formula, space group, case, method, remark, specific surface energy [J/m^2]
monoclinic barium orthotitanate, -, (001) slab, DFT-r2SCAN, -, 0.68
ZrCuZn2, Fm-3m, (331) surface, DFT-r2SCAN, -, 1.50
ZnGa2SiN4, I-4, (112) surface, DFT-r2SCAN, may be polar, 2.59
zinc tin nitride (ZnSnN2), P-4m2, (113) slab, DFT-r2SCAN, -, 1.92
Nb2Ti4GaScO16, P2, (110) slab, DFT-r2SCAN, -, 1.14
Ag2Zn3ThTe2O12, I41/acd, (001) surface, DFT-r2SCAN, -, 1.02
In2TeS5, Pnma, (101) surface, r2SCAN+rVV10, -, 0.36
AlZn4Sc2Li, P4/mmm, (111) slab, DFT-PBEsol, -, 1.43
WNb3, Fm-3m, (110) slab, DFT-PBEsol, -, 2.60
K5CuO4, Cc, (001) slab, r2SCAN+U, may be polar, 0.37
divanadium hydride (V2H), C222, (001) slab, DFT-PBEsol, -, 2.10
ordered Cs2Te1.5S1.5, P21, (10-3) slab, r2SCAN+rVV10, -, 0.31